DFT results

formula, symmetry, case, functional, remark, result
V2AlC MAX phase, P63/mmc, -, DFT-PBEsol, -, electronic density of states near the Fermi level (within about 0.2 eV) 0.551 states/eV per atom
Ta2WMo2, #12, "(100) facet, t_film = 6.5 Å", AM05, -, electronic density of states near the Fermi level (within about 0.2 eV) 1.160 states/eV per atom
Mo, -, "film, in (001) orientation,, thickness ≈ 8 Å, W substituted for the outermost Mo", DFT-PBE, -, electronic density of states near the Fermi level (within about 0.2 eV) 1.349 states/eV per atom
Fe3CoB2, #42, "(110) facet, t_film = 5.4 Å", DFT (LDA), -, electronic density of states near the Fermi level (within about 0.2 eV) 0.921 states/eV per atom; spin polarisation near the Fermi level -38.78 %; maximum atom-resolved spin moment 2.535 μ_B
Fe2O3, R-3c, "(0001) surface, 8.9 Å film", DFT-PBEsol, -, electronic density of states near the Fermi level (within about 0.2 eV) 0.834 states/eV per atom; spin polarisation near the Fermi level -79.87 %; maximum atom-resolved spin moment 3.615 μ_B
ZrTi4N5, #71, "(001) facet, t_film = 22.7 Å", DFT-r2SCAN, -, electronic density of states near the Fermi level (within about 0.2 eV) 0.422 states/eV per atom
RhCuAl2, #123, "(110) facet, t_film = 4.2 Å", RPBE, -, electronic density of states near the Fermi level (within about 0.2 eV) 0.550 states/eV per atom
CuSe, #216, -, PBE+D3, -, electronic density of states near the Fermi level (within about 0.2 eV) 0.779 states/eV per atom; avg. Fermi velocity v_F 5.427 10⁵ m/s
AuAg, -, "film, in (11-20) orientation,, ≈7-Å-thick layer", rSCAN, doubtful, electronic density of states near the Fermi level (within about 0.2 eV) 0.317 states/eV per atom
NiAs-type VP, -, -, PW91, -, electronic density of states near the Fermi level (within about 0.2 eV) 0.613 states/eV per atom
NbWS4, Cm, -, PBE+D3(BJ), -, electronic density of states near the Fermi level (within about 0.2 eV) 0.449 states/eV per atom
In2PSb, -, "film, in (11-20) orientation,, thickness ≈ 8 Å, indices referred to the ordered cell", DFT-PBE, -, electronic density of states near the Fermi level (within about 0.2 eV) 0.448 states/eV per atom
AgSnSe2, #166, "(11-20) facet, t_film = 4.1 Å", DFT-PBE, -, electronic density of states near the Fermi level (within about 0.2 eV) 0.644 states/eV per atom
fcc Ir, Fm-3m, "(001) surface, 15.3 Å film", DFT-PBE, -, electronic density of states near the Fermi level (within about 0.2 eV) 1.041 states/eV per atom
IrO2, Pa-3, "(001) surface, 4.9 Å film", DFT-PBEsol, -, electronic density of states near the Fermi level (within about 0.2 eV) 0.807 states/eV per atom
NiCuAl, Imm2, "(010) surface, 6.6 Å film", DFT-r2SCAN, -, electronic density of states near the Fermi level (within about 0.2 eV) 0.518 states/eV per atom
CoNiSi4, #123, -, PW91, -, electronic density of states near the Fermi level (within about 0.2 eV) 0.202 states/eV per atom
WSi2, -, "film, in (001) orientation,, thickness ≈ 8 Å, Ge substituted for the outermost Si", DFT-r2SCAN, -, electronic density of states near the Fermi level (within about 0.2 eV) 0.523 states/eV per atom
CoB, -, "film, in (010) orientation,, ≈11-Å-thick layer", DFT-PBEsol, -, electronic density of states near the Fermi level (within about 0.2 eV) 0.527 states/eV per atom
MnP-type NiSi, -, "(001) facet, t_film = 8.5 Å", DFT-PBE, -, electronic density of states near the Fermi level (within about 0.2 eV) 0.525 states/eV per atom
CrB-type CaSi, #63, "(001) facet, t_film = 5.8 Å", DFT-PBEsol, -, electronic density of states near the Fermi level (within about 0.2 eV) 1.095 states/eV per atom
LaPd2Ge2, #139, "(100) facet, t_film = 8.8 Å", DFT-r2SCAN, -, electronic density of states near the Fermi level (within about 0.2 eV) 0.596 states/eV per atom
ZrSi2, #63, "(001) facet, t_film = 9.2 Å", DFT-r2SCAN, -, electronic density of states near the Fermi level (within about 0.2 eV) 0.366 states/eV per atom
AlRu, -, "film, in (110) orientation,, thickness ≈ 8 Å, Ti substituted for the outermost Al", DFT (LDA), -, electronic density of states near the Fermi level (within about 0.2 eV) 0.803 states/eV per atom